Simulation summary

Compound  Space group  System  Method  Result
orthorhombic Ti5VC3  Cmmm  neutral vacant Ti site (Va_Ti) (site 3 of 4), 36-site supercell  r2SCAN  average outward relaxation of the first-neighbor shell around the defect 0.023 Å; displacement d_max of the most displaced host atom 0.088 Å
TiS  P-6m2  Mn substituting for Ti, 1 in 18  SOGGA  mean density of states in a window of roughly ±0.4 eV centred on EF 0.383 states/eV per atom; spin polarization P close to the Fermi level 13.25 %; total magnetization of the cell 2.747 μB; largest local spin magnetic moment μ_spin 3.224 μB
orthorhombic Cs2AuBi  Cmcm  neutral Au-on-Cs antisite (AuCs), 32-site supercell  r2SCAN  displacement d_max of the most displaced host atom 1.222 Å
L12 titanium trialuminide  -  Mo-on-Al substitution (MoAl), 1/24 substitution  r2SCAN+rVV10  substitutional energy -0.10 eV